Simulation summary

crystal	space group	case	theory	remark	result
In-doped orthorhombic Pbcn HfO$_2$ with 12.5% of cation sites doped and charge-compensating O vacancies on 3.12% of O sites	-	fully relaxed Hf$_{28}$In$_4$O$_{62}$ supercell, one special quasi-random structure	r2SCAN+rVV10	not checked against measurements	ΔE relative to the polar Pca2_1 phase 77.0 meV per formula unit
first intermediate in the aqueous oxidation of the Si-Ge bond of Si(SiH3)2(OH)-GeH3 (a cluster model of SiGe) by H2O2	-	3 further explicit waters, etchant at 1 mol/L, multistep oxidation; at this point: adduct	B3LYP-D4/C-PCM	-	distance between the central Si and the leaving Ge 2.562 Å
amorphous 10:1:1 indium-gallium-zinc oxide	-	Zn atom (bonded to 5 O at 1.94 to 2.32 Å), no defects, quench #1	HSE06 on r2SCAN geometries	such values missed their lab check; a learned potential made the glass	⁶⁷Zn quadrupolar coupling constant C_Q -18.0 MHz
an O vacancy in amorphous In-Ga oxide (In:Ga = 1:1)	-	180-atom sample no. 7, Fermi level at the conduction band minimum, against ½O2	HISS	a learned potential made the glass; not checked against measurements	minimum formation energy among the sites for charge 0 2.72 eV
the reaction NHN* → NH* + N* on Cu(111)	-	-	harmonic transition-state theory on r2SCAN+rVV10//rev-vdW-DF2	the same calculation in rev-vdW-DF2 missed its lab check on barriers	log10 k$_f$(200 °C) in s⁻¹ 1.2; log10 k$_f$(300 °C) in s⁻¹ 3.1; log10 k$_f$(400 °C) in s⁻¹ 4.4; log10(k$_{rev}$/s⁻¹) at 300 °C, per site at unit coverages 0.9
gaseous SiMe3(OPh)	-	-	PBE0-D3(BJ)	-	molecular dipole 1.27 D; HOMO energy level -6.68 eV; computed HOMO–LUMO gap 6.42 eV; E$_{ZPVE}$ 541.8 kJ/mol; standard molar entropy at 298 K 463 J/(mol K); harmonic wavenumber of the strongest infrared band 1301 cm⁻¹
amorphous Al2O3 with 7.2 OH per nm²	-	reaction O-H* + SiMe(NMe2)3 → O-SiMe(NMe2)2* + HNMe2 (SiMe(NMe2)3 = tris(dimethylamino)(methyl)silane), 1.11 nm² cell, gas at 10 Pa	transition-state theory on rev-vdW-DF2//r2SCAN+rVV10	this method missed its lab check on sticking probabilities; a higher saddle may lie on the way; one patch of a glass that a learned potential made; the slab has a lower form	log10 of the net rate per site in s⁻¹ at 150 °C, ignoring competing reactions -4.6; log10 of the net rate per site in s⁻¹ at 250 °C, ignoring competing reactions -4.9; log10 of the net rate per site in s⁻¹ at 350 °C, ignoring competing reactions -5.0; log10 of the net rate per site in s⁻¹ at 450 °C, ignoring competing reactions -5.0
bare Ru(0001) slab	-	reaction [C6H13S]* + Hf(NMe2)4 → NMe2* + [C6H13S]Hf(NMe2)3 (Hf(NMe2)4 = tetrakis(dimethylamido)hafnium) at a full inhibitor layer of hexanethiol (bound by HexSH → C6H13S* + ½ H2; 5.7 per nm²), in-plane cell area 1.57 nm², pressure of the gas 10 Pa	transition-state theory on r2SCAN+rVV10	not checked against measurements; from a constrained structure, not a true saddle; with estimated vibrations	lg(A/s⁻¹) for the forward reaction of the adsorbed reactant, T = 250 °C 8.6; log10[k(250 °C)/s⁻¹] for the adsorbed precursor state reacting -57.0
N vacancy close to the GaN(1$\bar{1}$00)/SiO$_2$ interface	-	1.8 Å inside the GaN layer from interface no. 2, 4-fold Ga coordination	HSE	one site in one model; one charge is only metastable; not converged with the cell's size; this method missed its lab check	thermodynamic charge transition level ε(-1/-2) referenced to the GaN valence band maximum 4.80 eV; E$_C$ − E$_t$ (-1/-2, GaN) -1.59 eV; thermodynamic charge-state transition energy (-1/-2) measured from the valence band top of amorphous SiO$_2$ 6.07 eV; E$_C$ − E$_t$ (-1/-2, a-SiO$_2$) 1.40 eV; thermodynamic charge transition level ε(-2/-3) referenced to the GaN valence band maximum 4.50 eV; E$_C$ − E$_t$ (-2/-3, GaN) -1.29 eV
α-quartz SiO2	P3221	Pd on Si's site, in its lowest form at each charge	HSE	the spin is unsure; not checked against measurements	defect relaxation volume for q = 0 4.6 Å³
C	Fd$\bar{3}$m, no. 227	substitutional Cu (CuC), growth conditions chosen to minimise the dopant's formation energy, chemical potentials of 0 eV (Cu) and 0.12 eV (C) referenced to the elements	r2SCAN with HSE06 band edges	not converged with the cell's size; the defect may not keep this charge in a larger cell; an unsure finite-size correction; not checked against measurements	formation energy (charge +3, Fermi level at VBM) 8.89 eV
ScIr$_3$B$_4$	P6$_3$/m, no. 176	r2SCAN-optimized geometry	HSE06 + Boltzmann transport with a constant mean free path	the same calculation in r2SCAN missed its lab check	1/(e·abs(mean R$_H$)) at 295 K 0.198 ×10²² cm⁻³; Hall mobility at 295 K normalized to a 1 nm mean free path 5.18 cm²/(V s)
a-InGaZnO$_4$:H_i	-	charge state +1, hydroxyl group, bonds O–Ga 2.11 Å, O–Zn 2.11 Å, O–In 2.19 Å, nearest H···O contact 2.42 Å	r²SCAN	a learned potential made the glass; this method's wavenumbers just missed their lab check	harmonic O–H bond-stretching wavenumber 3706 cm⁻¹; d_O-H 0.969 Å; Bader charge of the hydrogen atom 0.59 e
paratellurite (TeO$_2$)	-	substitutional Si on the Te site (SiTe)	DD-RSH-CAM	the host's gap may be too wide	(0/2−) thermodynamic transition level above the valence band edge 3.56 eV; (0/2−) thermodynamic transition level below the conduction band edge 1.37 eV
free-standing HfO$_2$(111) (cubic P$\bar{4}$3m parent phase, thickness of 5 cation layers)	-	surface loading of 4 H$_2$O for every 44 Å² of each face	r2SCAN+rVV10	not checked against measurements; the film left that phase as it relaxed, and what it became depends on the search; some molecules are loosely bound and turn easily; sensitive to the arrangement of H	avg. cation Bader charge, cation layer no. 1 from higher-vacuum-level surface 2.67 e; avg. cation Bader charge, cation layer no. 2 from higher-vacuum-level surface 2.66 e; avg. cation Bader charge, cation layer no. 3 from higher-vacuum-level surface 2.66 e; avg. cation Bader charge, cation layer no. 4 from higher-vacuum-level surface 2.66 e; avg. cation Bader charge, cation layer no. 5 from higher-vacuum-level surface 2.66 e
H-terminated Ge(001)-(2×1)	-	reaction GeH4(g) + H* → GeH3* + H2(g) (exchange with a surface group; the molecule's Ge atom gives one of its own H atoms to the leaving group, and takes the surface's) at a surface Ge atom, 2.56 nm² surface cell	transition-state theory on RPBE//r2SCAN+rVV10	not checked against measurements; a lower path may exist	decadic logarithm of the rate per available site in 1/s, from the gas phase over the barrier, at 1 Torr and 300 °C -14.4; decadic logarithm of the rate per available site in 1/s, from the gas phase over the barrier, at 1 Torr and 400 °C -11.5; decadic logarithm of the rate per available site in 1/s, from the gas phase over the barrier, at 1 Torr and 500 °C -9.3